Calculated properties

monoclinic BiSiAsO₅ (P2₁) by DFT (r2SCAN) -> net magnetic moment μ 0.0 Bohr magnetons per atom